DFT results

Q: What does r²SCAN+rVV10 give for tetragonal Eu2CaAsBr3 in No. 123?
A: The average Bader volume of Ca is 14.8 Å³, the average Bader volume of Eu is 20.8 Å³, the average Bader volume of As is 41.9 Å³ and the average Bader volume of Br is 39.5 Å³.

Task: estimate the r²SCAN+U result for rhombohedral PuBaF6 in No. 166.
Answer: average Bader volume of Ba 26.6 Å³, average Bader volume of Pu 16.6 Å³ and average Bader volume of F 18.5 Å³

Q: What does r²SCAN give for tetragonal AuTi2HfC in No. 123?
A: The average Bader volume of Hf is 13.2 Å³, the average Bader volume of Ti is 10.4 Å³, the average Bader volume of Au is 30.1 Å³ and the average Bader volume of C is 13.4 Å³.

Q: What does r²SCAN give for orthorhombic Co5Cr in No. 38?
A: The average Bader volume of Cr is 10.0 Å³ and the average Bader volume of Co is 11.0 Å³.

Q: What does r²SCAN+rVV10 give for triclinic C12H18Cl4N2OZn in No. 2?
A: The average Bader volume of N is 13.2 Å³, the average Bader volume of H is 4.7 Å³, the average Bader volume of Zn is 12.3 Å³, the average Bader volume of C is 11.2 Å³, the average Bader volume of O is 19.1 Å³ and the average Bader volume of Cl is 32.4 Å³.

Q: What does r²SCAN+rVV10 give for monoclinic AuIrBa4I2 in No. 10?
A: The average Bader volume of Ba is 30.0 Å³, the average Bader volume of Ir is 41.4 Å³, the average Bader volume of Au is 42.8 Å³ and the average Bader volume of I is 52.3 Å³.

Q: What does r²SCAN+rVV10 give for orthorhombic C3H3F3NNaO3S in No. 62?
A: The average Bader volume of Na is 8.6 Å³, the average Bader volume of C is 7.7 Å³, the average Bader volume of O is 17.4 Å³, the average Bader volume of N is 21.7 Å³, the average Bader volume of H is 6.1 Å³ and the average Bader volume of S is 4.7 Å³.

Q: What does r²SCAN+U give for cubic nickel nitrate in No. 205?
A: The average Bader volume of Ni is 9.4 Å³, the average Bader volume of N is 5.6 Å³ and the average Bader volume of O is 12.9 Å³.

Task: estimate the r²SCAN+rVV10 result for trigonal CeLiRbBr6 in No. 163.
Answer: average Bader volume of Rb 29.5 Å³, average Bader volume of Li 3.9 Å³, average Bader volume of Ce 18.8 Å³ and average Bader volume of Br 42.7 Å³

Q: What does r²SCAN give for tetragonal CuFeZr2 in No. 123?
A: The average Bader volume of Zr is 15.2 Å³, the average Bader volume of Fe is 18.5 Å³ and the average Bader volume of Cu is 19.0 Å³.

Task: estimate the r²SCAN result for orthorhombic ordered Ba0.5Ca0.5Mg5 in No. 47.
Answer: average Bader volume of Ba 32.8 Å³, average Bader volume of Ca 18.9 Å³ and average Bader volume of Mg 28.4 Å³

Q: What does r²SCAN+rVV10 give for orthorhombic RuI2Cl in No. 38?
A: The average Bader volume of Ru is 14.7 Å³, the average Bader volume of I is 38.5 Å³ and the average Bader volume of Cl is 28.4 Å³.

Task: estimate the r²SCAN+rVV10 result for cubic AlLa3O in No. 221.
Answer: average Bader volume of La 25.6 Å³, average Bader volume of Al 37.8 Å³ and average Bader volume of O 11.9 Å³

Q: What does r²SCAN give for orthorhombic Al6Ni6Hf in No. 71?
A: The average Bader volume of Hf is 14.6 Å³, the average Bader volume of Ni is 16.9 Å³ and the average Bader volume of Al is 8.5 Å³.

Q: What does r²SCAN+rVV10 give for triclinic C20H14ClNO2 in No. 2?
A: The average Bader volume of C is 10.3 Å³, the average Bader volume of H is 6.1 Å³, the average Bader volume of O is 17.3 Å³, the average Bader volume of N is 15.0 Å³ and the average Bader volume of Cl is 31.5 Å³.

Task: estimate the r²SCAN result for monoclinic Ca5Ge2N6 in No. 12.
Answer: average Bader volume of Ca 12.8 Å³, average Bader volume of Ge 9.7 Å³ and average Bader volume of N 18.4 Å³

Q: What does r²SCAN give for rhombohedral Gd2H4Te in No. 166?
A: The average Bader volume of Gd is 16.5 Å³, the average Bader volume of H is 8.4 Å³ and the average Bader volume of Te is 33.5 Å³.

Q: What does r²SCAN+rVV10 give for monoclinic (C12H10O4N2)Cl2 in No. 5?
A: The average Bader volume of C is 8.9 Å³, the average Bader volume of H is 3.9 Å³, the average Bader volume of O is 17.0 Å³, the average Bader volume of N is 13.8 Å³ and the average Bader volume of Cl is 34.1 Å³.

Q: What does r²SCAN give for orthorhombic MnZr3 in No. 63?
A: The average Bader volume of Zr is 20.8 Å³ and the average Bader volume of Mn is 22.9 Å³.

Q: What does r²SCAN give for SrAg2As2 in P4/nmm?
A: The average Bader volume of Sr is 19.6 Å³, the average Bader volume of Ag is 20.7 Å³ and the average Bader volume of As is 25.1 Å³.

Q: What does r²SCAN+rVV10 give for C16H15BrCl3NO2 in P-1?
A: The average Bader volume of C is 9.4 Å³, the average Bader volume of H is 6.0 Å³, the average Bader volume of O is 16.4 Å³, the average Bader volume of N is 14.2 Å³, the average Bader volume of Br is 36.5 Å³ and the average Bader volume of Cl is 30.2 Å³.

Q: What does r²SCAN give for orthorhombic Y2SiAs in No. 63?
A: The average Bader volume of Y is 16.2 Å³, the average Bader volume of Si is 27.9 Å³ and the average Bader volume of As is 33.4 Å³.

Q: What does r²SCAN give for orthorhombic PtRhRu2 in No. 51?
A: The average Bader volume of Ru is 13.2 Å³, the average Bader volume of Rh is 13.7 Å³ and the average Bader volume of Pt is 15.8 Å³.

Task: estimate the r²SCAN result for tetragonal PtLaSi in No. 109.
Answer: average Bader volume of La 21.3 Å³, average Bader volume of Pt 27.1 Å³ and average Bader volume of Si 18.4 Å³